DFT results

## a-InGaZnO4 (cooling rate 270 K/ps), Zn atom (bonded to 4 O; 3.08 Å from the defect) at an O vacancy (charge 0; the missing O was bonded to 2 In and 1 Zn; nearest metals Zn at 1.7 Å, In at 1.9 Å, In at 2.4 Å, Zn at 2.9 Å and Zn at 3.1 Å)
LAK on r2SCAN geometries results
remark: such values missed their lab check; a learned potential made the glass
⁶⁷Zn quadrupole coupling C_Q (eQV_zz/h): 27.7 MHz